Compound	Case	Theory	Remark	Energy of the molecule beside the bond before it reacts (relative to the free gas and the empty glass) [eV]
amorphous Si4O5N2	reaction Si-N + HF → Si-F + H-N of one molecule with one Si-N bond, at one 1.62 Å bond picked for a low transition state, with the attacked Si bonded to 4 N, and the leaving N to 2 Si at an angle of 142° to the bond	r2SCAN+rVV10	not checked against measurements; a learned potential made the glass	-0.58
hydrogenated silicon-rich silicon nitride (SRN, a-SiN:H, H atomic fraction 13%) represented by Si₅₂N₅₆H₁₆	reaction Si-N + NH3 → Si-NH2 + H-N of one molecule with one Si-N bond, at one reaction site screened for a low transition-state energy, with a 1.78 Å bond, first shell of attacked Si: 3 N and 1 Si, of leaving N: 3 Si at 103° and 113° from that bond	PBE0-D3(BJ) on r2SCAN+rVV10 geometries	not checked against measurements; the glass is a bond-switching model	-0.99
a-MgSiO₃	reaction Si-O + H2O → Si-OH + H-O of one molecule with one Si-O bond, attack on Si in one SiO4 unit, breaking a representative 1.61 Å bond to O with 1 Si and 3 Mg neighbors at 82°, 99° and 113° to that bond	rev-vdW-DF2 on r2SCAN+rVV10 geometries	not checked against measurements; a learned potential made the glass; other bonds change too; the search is unsure in glasses with a metal	0.30
amorphous SiCN:H dielectric whose H atomic fraction is 39% (represented by Si₃₆N₂₂C₂₈H₅₄)	reaction Si-H + H2S → Si-SH + H2 of one molecule with one Si-H bond, r(Si–H) = 1.49 Å, one bond selected for low ETS, attacked Si CN = 1 (H) + 2 (N) + 1 (C), leaving H CN = 1 (Si)	r2SCAN on r2SCAN+rVV10 geometries	not checked against measurements; the glass is a bond-switching model	-0.21
a-Ta₂O₅	reaction Ta-O + NH3 → Ta-NH2 + H-O of one molecule with one Ta-O bond, breaking one 2.04 Å bond, chosen for its low saddle-point energy, between an attacked Ta with 6 O ligands and a leaving O linking 2 Ta at an angle of 110°	r2SCAN on r2SCAN+rVV10 geometries	not checked against measurements; a learned potential made the glass; other bonds change too; the search is unsure in glasses with a metal	-0.18
P2O5-SiO2 glass with an atomic ratio Si:P of 8:1 (model composition Si₃₂P₄O₇₄)	reaction P-O + NH3 → P-NH2 + H-O of one molecule with one P-O bond, for cleavage of one 1.58 Å bond chosen for its low final-state energy, with attack on P bound to 4 O and the leaving O bridging 1 P and 1 Si at 147°	r2SCAN on r2SCAN+rVV10 geometries	not checked against measurements; the glass is a bond-switching model; other bonds change too	-0.27
amorphous Si₂₈B₆P₄O₇₅ (BPSG, 3 B : 2 P : 14 Si)	reaction B-O + NH3 → B-NH2 + H-O of one molecule with one B-O bond, one reaction site chosen for a low transition state: 1.38 Å bond, attacked B 3-fold coordinated by O, leaving O linked to 1 B and 1 P at 140° from the bond	r2SCAN on r2SCAN+rVV10 geometries	not checked against measurements; the glass is a bond-switching model	-0.69
amorphous SiO₂ with one OH group per six Si atoms (Si₃₆O₇₅H₆ model)	reaction Si-OH + H2 → Si-H + H2O of one molecule with one Si-OH bond, for cleavage of one typical Si–O bond of length 1.61 Å, Si center bound to 4 O, departing O bound to 1 H and 1 Si, Si–O–H angle 127°	r2SCAN on r2SCAN+rVV10 geometries	not checked against measurements; the glass is a bond-switching model	-0.03
organosilicate glass (SiCOH) with CH3/Si = 1/3 (Si₃₀C₁₀O₅₅H₃₀ model)	reaction Si-O + HCl → Si-Cl + H-O of one molecule with one Si-O bond, one representative site, d(Si–O) = 1.62 Å, ∠Si–O–Si = 137°, attacked Si bound to 4 O, leaving O to 2 Si	r2SCAN+rVV10	not checked against measurements; the glass is a bond-switching model	-0.18
CH₂-bridged OSG (SiCOH) with CH₂ at 25% of the bridging sites (modeled as Si₃₂C₁₆O₄₈H₃₂)	reaction Si-O + NH3 → Si-NH2 + H-O of one molecule with one Si-O bond, breaking one 1.62 Å bond, chosen for its low saddle-point energy, between an attacked Si with 4 O ligands and a leaving O linking 2 Si at an angle of 135°	r2SCAN+rVV10	not checked against measurements; the glass is a bond-switching model	-0.21
SiCO glass without hydrogen (carbon content 9 at.%, represented by Si₄₂C₁₀O₆₄)	reaction Si-O + HCl → Si-Cl + H-O of one molecule with one Si-O bond, site selected as typical, Si–O distance 1.66 Å, first shell of 3 O and 1 C for the attacked Si and 2 Si for the leaving O, Si–O–Si = 129°	rev-vdW-DF2 on r2SCAN+rVV10 geometries	not checked against measurements; the glass is a bond-switching model	-0.40
amorphous SiOCN with 11% H (modelled as Si40O40N18C10H14)	reaction Si-C + HF → Si-F + H-C of one molecule with one Si-C bond, at one 1.86 Å bond picked as typical, with the attacked Si bonded to 2 O, 1 N and 1 C, and the leaving C to 2 H and 2 Si at angles of 109°, 110° and 112° to the bond	r2SCAN on r2SCAN+rVV10 geometries	not checked against measurements; the glass is a bond-switching model	-0.07
a-HfAl₂O₅	reaction Al-O + NH3 → Al-NH2 + H-O of one molecule with one Al-O bond, one bond chosen for a low-lying TS, d(Al–O) = 1.8 Å, ∠Al–O–Al = 120° and 131° from this bond, 4 O on the attacked Al, 3 Al on the leaving O	r2SCAN+rVV10	not checked against measurements; a learned potential made the glass; other bonds change too; the search is unsure in glasses with a metal; includes a lasting rearrangement of the glass	0.25
porous organosilicate glass (SiCOH) with two methyl groups to three Si (modelled as Si27C18O45H54)	reaction Si-CH3 + NH3 → Si-NH2 + CH4 of one molecule with one Si-CH3 bond, at one 1.84 Å bond picked as typical, with the attacked Si bonded to 3 O and 1 C, and the leaving C to 3 H and 1 Si at angles of 109°, 111° and 112° to the bond	r2SCAN on r2SCAN+rVV10 geometries	not checked against measurements; the glass is a bond-switching model	-0.24
a-Si₂N₂O	reaction Si-N + HBr → Si-Br + H-N of one molecule with one Si-N bond, for a single 1.87 Å bond selected for a low-lying final state, target Si attached to 1 O and 3 N, leaving N 3-fold coordinated by Si at 89° and 153° to the bond	rev-vdW-DF2 on r2SCAN+rVV10 geometries	not checked against measurements; a learned potential made the glass	0.49
amorphous SiCN:H dielectric whose H atomic fraction is 21% (represented by Si₄₆N₃₂C₂₆H₂₈)	reaction Si-H + NH3 → Si-NH2 + H2 of one molecule with one Si-H bond, attack at Si bearing 1 H and 3 C, leaving H attached to 1 Si, at one 1.49 Å bond selected for a low-energy TS	r2SCAN+rVV10	not checked against measurements; the glass is a bond-switching model; this glass's gap and easiest reactions may be those of defects	-0.41
amorphous LaAlO3	reaction La-O + NH3 → La-NH2 + H-O of one molecule with one La-O bond, at one 2.37 Å bond picked for a low product, with the attacked La bonded to 6 O, and the leaving O to 4 La at angles of 96°, 115° and 138° to the bond	PBE0-D3(BJ) on r2SCAN+rVV10 geometries	not checked against measurements; a learned potential made the glass; other bonds change too; the search is unsure in glasses with a metal	-1.00
amorphous Al2O3	reaction Al-O + CH3OH → Al-OCH3 + H-O of one molecule with one Al-O bond, at one 1.81 Å bond picked as typical, with the attacked Al bonded to 4 O, and the leaving O to 4 Al at angles of 105°, 106° and 109° to the bond	PBE0-D3(BJ) on r2SCAN+rVV10 geometries	not checked against measurements; a learned potential made the glass; other bonds change too; the search is unsure in glasses with a metal; includes a lasting rearrangement of the glass	3.54
a-Zr₂Al₂O₇	reaction Al-O + NH3 → Al-NH2 + H-O of one molecule with one Al-O bond, single typical site, bond length 1.78 Å, target Al coordination: 5 O, leaving O coordination: 2 Al and 1 Zr, angles to the bond at O: 95°, 136°	rev-vdW-DF2 on r2SCAN+rVV10 geometries	not checked against measurements; a learned potential made the glass; other bonds change too; the search is unsure in glasses with a metal; includes a lasting rearrangement of the glass	2.08
a-Hf₂Si₂O₅N₂	reaction Hf-O + H2O → Hf-OH + H-O of one molecule with one Hf-O bond, one site picked for a low-lying product, d(Hf–O) = 1.96 Å, ∠Hf–O–Hf = 147°, attacked Hf bound to 6 O, leaving O to 2 Hf	r2SCAN+rVV10	not checked against measurements; a learned potential made the glass; other bonds change too; the search is unsure in glasses with a metal	-1.84
glassy SiO_x at x = 1.5 (Si₄₄O₆₆ structural model)	reaction Si-O + H2O → Si-OH + H-O of one molecule with one Si-O bond, one site picked for a low-lying product, d(Si–O) = 1.63 Å, ∠Si–O–Si = 153°, attacked Si bound to 4 O, leaving O to 2 Si	r2SCAN+rVV10	not checked against measurements; the glass is a bond-switching model	-0.65
amorphous SiBCN with 8 at.% H (Si₂₈B₂₄N₅₄C₈H₁₀ model)	reaction B-C + H2 → B-H + H-C of one molecule with one B-C bond, at one 1.42 Å bond picked for a low product, with the attacked B bonded to 1 N and 1 C, and the leaving C to 1 B and 2 Si at angles of 117° and 125° to the bond	rev-vdW-DF2 on r2SCAN+rVV10 geometries	not checked against measurements; the glass is a bond-switching model; this glass's gap and easiest reactions may be those of defects	-0.20
a-SiO₂	reaction Si-O + HF → Si-F + H-O of one molecule with one Si-O bond, breaking one 1.62 Å bond, chosen for its low saddle-point energy, between an attacked Si with 4 O ligands and a leaving O linking 2 Si at an angle of 128°	PBE0-D3(BJ) on r2SCAN+rVV10 geometries	not checked against measurements; a learned potential made the glass	-0.35
amorphous SiC:H dielectric whose H atomic fraction is 42% (represented by Si₄₀C₄₄H₆₀)	reaction Si-C + HF → Si-F + H-C of one molecule with one Si-C bond, at one 1.91 Å bond picked for a low product, with the attacked Si bonded to 1 H and 3 C, and the leaving C to 1 H and 3 Si at angles of 101°, 103° and 131° to the bond	r2SCAN+rVV10	not checked against measurements; the glass is a bond-switching model	-0.32